DFT results

r²SCAN run on Mn2IrRh2PtAl2 (space group P-4m2) finished: formation energy per atom = -0.88 eV/atom
vdW-DF2 run on Ga2Al2AsSb3 (space group C2) finished: formation energy per atom = -0.32 eV/atom
r2SCAN+SOC run on Ti2SiN (space group R-3m, rhombohedral) finished: formation energy per atom = -1.20 eV/atom
r²SCAN run on Zn5Au2Pd (space group I4/mmm, tetragonal) finished: formation energy per atom = -0.26 eV/atom
r²SCAN run on Al4Ga2InSc3P10 (space group C2, monoclinic) finished: formation energy per atom = -0.75 eV/atom
GGA-PBEsol run on ordered Ge0.5Sn0.25Si0.25O2 (space group Pmmm, orthorhombic) finished: formation energy per atom = -1.92 eV/atom
GGA-PBEsol run on Pt5ScSb (space group P4/mmm, tetragonal) finished: formation energy per atom = -0.75 eV/atom
PET-OMAD-S (machine-learned potential) run on In3LiRh2Y3 (space group P-62m, hexagonal) finished: formation energy per atom = -0.67 eV/atom
vdW-DF run on InGa3P4 (space group P3m1) (remark: doubtful: it includes the strain energy of another functional's geometry) finished: formation energy per atom = -0.32 eV/atom
PET-MAD-S 1.6 (machine-learned potential) run on AgLuTeSe (space group P2/m, monoclinic) finished: formation energy per atom = -1.17 eV/atom
r2SCAN+rVV10 run on Co6Mo7 (space group R-3m, rhombohedral) finished: formation energy per atom = 0.09 eV/atom
r²SCAN run on Mo3Nb3SiGe (space group R3, rhombohedral) finished: formation energy per atom = -0.39 eV/atom